DFT results

| compound | symmetry | system | theory | remark | result |
|---|---|---|---|---|---|
| Ru(cyclo-CCHCHCHCH)(C$_2$H$_5$)(CO)$_2$(ads) on Ru(10$\bar{1}$1) | - | - | r²SCAN+rVV10//rev-vdW-DF2 | the same calculation in rev-vdW-DF2 missed its lab check; a ligand is bound by another atom than usual; a pose with a barely broken bond is lower; some starts fell apart, so it may be short-lived | formation energy ΔE$_f$ with respect to solid ruthenium and gaseous CH$_4$, H$_2$O and H$_2$ 7.82 eV |
| gas-phase dissociative ionization e⁻ + Hnacnac → CH3NC(CH3)CHCCH3 + NHMe⁺ (rearranged) + 2 e⁻ | - | parent molecule: N,N'-dimethyl-2,4-pentanediimine (enamine) | B2GP-PLYP-D3(BJ)//ωB97X-D3(BJ) | this method's mean absolute error is over its lab check's limit | 0 K thermochemical threshold energy 10.40 eV |
| the gas-phase dissociative electron attachment e⁻ + SiMe2 → SiMe + CH3⁻ | - | - | PBE0-D3(BJ)//ωB97X-D3(BJ) | not checked against measurements | 0 K thermochemical threshold energy 3.13 eV |
| amorphous Ga-Zn-O with Ga:Zn = 5:1 | - | O atom (bonded to 2 Ga; 3.75 Å from the defect) at interstitial H (charge +1; as a hydroxyl; nearest metals Ga at 2.5 Å, Zn at 2.6 Å, Ga at 2.8 Å, Ga at 3.4 Å and Zn at 3.5 Å) | LAK on r²SCAN geometries | such values missed their lab check; a learned potential made the glass; includes a lasting rearrangement of the glass | NQCC C_Q for ¹⁷O -4.69 MHz |
| Mo | Im$\bar{3}$m | free-standing (110) slab, 1.78 nm thick,, 8 atomic layers thick, top surface covered by an ordered fluorine overlayer at 7.1 atoms nm⁻², T = 300 K, current ∥ [1$\bar{1}$$\bar{1}$], from atomic-sphere projections | r²SCAN | - | fraction of the ballistic conductance carried by the adsorbed F atoms 0.6 %; fraction of the ballistic conductance carried by layer 1 from the top 14.4 %; fraction of the ballistic conductance carried by layer 2 from the top 9.6 %; fraction of the ballistic conductance carried by layer 3 from the top 10.6 %; fraction of the ballistic conductance carried by layer 4 from the top 10.7 %; fraction of the ballistic conductance carried by layer 5 from the top 11.3 % |
| gaseous Zn(C2H5)Br | - | 10 Pa in 100 Pa of N2 | unimolecular rate theory on PBE0-D3(BJ) | the same calculation in ωB97M-V missed its lab check on main-group rates | log10 of the total unimolecular decomposition rate constant in s⁻¹ at 100 °C, one-step channels -17.1; log10 of the total unimolecular decomposition rate constant in s⁻¹ at 200 °C, one-step channels -10.7; log10 of the total unimolecular decomposition rate constant in s⁻¹ at 300 °C, one-step channels -6.4; log10 of the total unimolecular decomposition rate constant in s⁻¹ at 400 °C, one-step channels -3.3; onset temperature of one-step unimolecular decomposition, criterion k$_{tot}$ = 0.01 s⁻¹ 455 °C |
| α-Al$_2$O$_3$ | R$\bar{3}$c | vacancy-C pair (Vac$_{O}$–C$_{O}$), ground-state configuration in each charge state | r²SCAN | not checked against measurements | lowest diagonal component of the elastic dipole tensor in its principal axes, for charge state +2 and a Fermi level at the valence band edge (positive if it swells the crystal) -0.1 eV; middle principal elastic dipole moment at charge +2, Fermi level at VBM (sign convention: positive expands the crystal) 6.3 eV; elastic dipole tensor, max. principal value (q = +2, E$_F$ at VBM, > 0 for expansion) 16.3 eV |
| BaF2 | Fm-3m | cleavage on the (111) plane, fluorite-type structure, cut between atomic planes 1.79 Å apart, with F outermost on both sides | r²SCAN | not checked against measurements | relaxed W$_{sep}$ (1×1 cell, total for the two surfaces) 0.692 J m⁻²; rigid decohesion energy (sum over both surfaces, no relaxation) 0.719 J m⁻²; peak tensile stress in unrelaxed cleavage 6.04 GPa; opening displacement at peak traction 0.45 Å; ideal work of separation per severed bond (no relaxation) 0.15 eV |
| wurtzite ZnO | P63mc | Sn on Zn's site, charge +1, spin 1/2, about C3v symmetry, nucleus: Zn with 4 O at 1.94 to 2.04 Å, 3.32 Å from the atom with the most spin, mean of 6 alike | HSE06 | probably depends on the cell's size; the isotropic part lacks core polarization | ⁶⁷Zn principal hyperfine coupling constant (smallest in magnitude) 18.4 MHz; middle ⁶⁷Zn A-tensor principal value (ordered by magnitude) 18.4 MHz; ⁶⁷Zn principal hyperfine coupling constant (largest in magnitude) 19.2 MHz |
| SiTa$_2$ | I4/mcm | Si excess of 0.2 at.% | RPBE + dilute-defect thermodynamics | the same calculation in r2SCAN missed its lab check on diffusion in compounds; a lower path may exist | Arrhenius activation energy of D$_c$ for the Si antisite-vacancy pair at 300 °C, including defect formation and migration 4.12 eV |
| 4H-CSi | - | Ti-F pair (Ti$_{Si}$–F$_{C}$), 4H structure, charge state +3, defect point group C1 | PBEsol at r²SCAN's lattice | - | minimum F-Si bond distance at the defect site 2.000 Å |
| W(110) (clean surface) | - | reaction MoCl5 → MoCl4* + Cl* at a full inhibitor layer of benzenethiol (bound by PhSH → C6H5* + S* + ½ H2; 2.0 per nm²), less one molecule per cell,, lateral cell area: 1.48 nm² | rev-vdW-DF2//r²SCAN+rVV10 | not checked against measurements | reaction energy to the adsorbed products, relative to the separated reactants -5.79 eV |
| interstitial O in amorphous In-Ga-Zn oxide (In:Ga:Zn = 10:1:1) | - | Fermi level at the conduction band minimum, against ½O2 | r²SCAN | a learned potential made the glass; not checked against measurements, and a related check on crystals missed | site-to-site standard deviation of the formation energy in charge state 0 0.16 eV; site-to-site standard deviation of the formation energy in charge state -2 0.33 eV |
| β-N$_4$Si$_3$ | P6$_3$/m | interstitial H atom (H$_{i}$), charge -1, atom: Si with 1 H at 1.59 Å and 4 N at 1.74 to 1.85 Å, 1.6 Å from the defect | HSE06 ΔSCF on r²SCAN geometries | such values missed their lab check; the frozen core may make Si's shifts 10 to 20% too large | Si 2p core-level shift (CLS) referenced to the ideal bulk crystal -1.05 eV |
| a-In–Ga–Zn–O with cation ratio In:Ga:Zn = 4:2:3 | - | O atom (bonded to 1 In and 3 Zn at 1.92 to 2.16 Å), pristine, quenched model 6 | r²SCAN with semicore states | such values missed their lab check; a learned potential made the glass; the sign means little, as η is near 1 | NQCC C_Q for ¹⁷O -1.83 MHz |
| gas-phase dissociative ionization e⁻ + In(CH2SiMe3)Cl2 → InCl2⁺ + CH2SiMe3 + 2 e⁻ | - | - | PBE0-D3(BJ)//ωB97X-D3(BJ) | not checked against measurements | 0 K thermochemical threshold energy 10.80 eV |